With HSE, we obtain for a Li substitutional on Al in wurtzite aluminum nitride [P6_3mc, No. 186] (charge -1, spin 1/2, about C3v symmetry, nucleus: Al with 4 N at 1.82 to 1.92 Å, 3.77 Å from the atom with the most spin, mean of 6 alike) (remark: the isotropic part lacks core polarization) a smallest-magnitude principal component of A(²⁷Al) of -0.74 MHz, an intermediate-magnitude principal value of the ²⁷Al hyperfine tensor of -1.67 MHz and a largest-magnitude principal component of A(²⁷Al) of -1.77 MHz.